We ran PBE+D3 on alpha-potassium lutetium tungstate and found that its maximum Gamma-point phonon wavenumber with the LO-TO correction is 916 cm⁻¹. When monoclinic zinc tungstate is calculated with DFT-PBEsol, the maximum Gamma-point phonon wavenumber with the LO-TO correction is 880 cm⁻¹. When Rb2ZrF6 (rubidium hexafluorozirconate) [No. 164] is calculated with r²SCANh, the maximum Gamma-point phonon wavenumber with the LO-TO correction is 589 cm⁻¹. We ran r²SCAN+D3 on ZrS3 (zirconium trisulfide) [No. 11] and found that its maximum Gamma-point phonon wavenumber with the LO-TO correction is 541 cm⁻¹. When Ruddlesden-Popper strontium orthotitanate [No. 139] is calculated with r²SCANh, the maximum Gamma-point phonon wavenumber with the LO-TO correction is 737 cm⁻¹. We ran revPBE+D3 on B1 barium selenide and found that its maximum Gamma-point phonon wavenumber with the LO-TO correction is 172 cm⁻¹ and its LO(Γ) frequency is 172 cm⁻¹. When it is measured, the zone-centre LO phonon is 156 cm⁻¹. When Ba3V2O8 [R-3m] is calculated with r²SCAN+D3, the maximum Gamma-point phonon wavenumber with the LO-TO correction is 939 cm⁻¹. When 1T-ZrS2 [P-3m1] is calculated with DFT-PBEsol, the maximum Gamma-point phonon wavenumber with the LO-TO correction is 342 cm⁻¹. When monoclinic potassium hexafluoroyttrate is calculated with revPBE, the maximum Gamma-point phonon wavenumber with the LO-TO correction is 428 cm⁻¹. We ran revPBE+D3 on ErPO4 [I41/amd] and found that its maximum Gamma-point phonon wavenumber with the LO-TO correction is 1158 cm⁻¹. We ran r²SCAN+rVV10 on NaCl-type ytterbium monosulfide (remark: the same as without the splitting, since it is a metal in r²SCAN+rVV10) and found that its maximum Gamma-point phonon wavenumber with the LO-TO correction is 236 cm⁻¹. As measured, it has a zone-centre LO phonon of 272 cm⁻¹ (300 K). When portlandite (calcium hydroxide) is calculated with r²SCAN+rVV10, the maximum Gamma-point phonon wavenumber with the LO-TO correction is 3774 cm⁻¹. We ran HSE06+D3 on MnWO4 [P2/c] (remark: D3 may have made this false) and found that its maximum Gamma-point phonon wavenumber with the LO-TO correction is 920 cm⁻¹. When spinel ZnGa2O4 [Fd-3m] is calculated with HSE06+D3, the maximum Gamma-point phonon wavenumber with the LO-TO correction is 735 cm⁻¹. We ran BLYP on rock salt rubidium bromide [No. 225] and found that its maximum Gamma-point phonon wavenumber with the LO-TO correction is 111 cm⁻¹ and its LO(Γ) frequency is 111 cm⁻¹. Experiment gives it a zone-centre LO phonon of 127 cm⁻¹ (infrared reflectivity oscillator fit). We ran PBEsol+U, on the crystal relaxed again in that, with a U of 6.2 eV on Ni and 6.2 eV on W on wolframite nickel tungstate and found that its maximum Gamma-point phonon wavenumber with the LO-TO correction is 885 cm⁻¹.